compound	case	theory	remark	result
the aqueous cleavage of the Sn-O bond of Sn(CH3)2(OH)-OSn(OH)2CH3 (a cluster model of a tin-oxo resist) by HF2⁻	3 further explicit waters, etchant at 1 mol/L, a path on which the metal first binds the new group	ωB97M-V/SMD//B3LYP-D4	this method missed its lab check; the metal has fewer neighbors than in many solids, so may react far more easily than its film; the metal may hold too few waters; ωB97M-V's barriers on metals are below measured ones; forms with a further bridge, which can be much lower, were left out	maximum Gibbs energy rise from the reactants or any minimum to a later transition state at 25 °C 43.3 kJ/mol; log10 of the per-bond transition state theory rate in s⁻¹ at 25 °C in 1 M etchant 5.2
amorphous In-Ga-O with In:Ga = 1:5	O atom (of a hydroxyl; neighbours Ga at 1.98 Å (which has 5 O), In at 2.11 Å (4 O); H at 0.984 Å; 0.98 Å from the defect) at interstitial H (charge -1; as a hydroxyl; nearest metals Ga at 2.4 Å, In at 2.6 Å, Ga at 2.6 Å, Ga at 2.9 Å and In at 3.2 Å)	r²SCAN ΔSCF	a learned potential made the glass; metals trap two of the electrons, and in HSE06 such forms are almost never as stable as charge +1; includes a lasting rearrangement of the glass; without the cell's charged background, about 0.2 eV higher per unit of positive charge	O 1s XPS binding energy shift vs. the mean over O atoms in the defect-free film 0.16 eV